First-principles data

With optB88-vdW//r2SCAN+rVV10, we obtain for an inhibitor layer of acetone (bound by acetone → C3H5O* + ½ H2) on bare Cu(111) (1.48 nm² cell) (remark: r2SCAN+rVV10 missed its lab check on layers' densities and losses; the full layer is unfavourable at 200 °C and 100 Pa) a saturated surface coverage, with filling stopped when sites run out or the energy gain per further molecule is more than 0.5 eV below that of the first of 4.7 molecules per nm².